DFT results

We ran r²SCAN on CsCl-type rhodium aluminide and found that its relative volume increase due to zero-point motion is 0.49 % of volume, its V(300 K) is 13.33 Å³/atom, its crystal density (300 K) is 8.09 g/cc, its static-lattice bulk modulus is 214 GPa, its incompressibility at 0 K is 210 GPa and its incompressibility at 300 K is 206 GPa. When it is measured, the density is 8.1 g/cm³ (X-ray).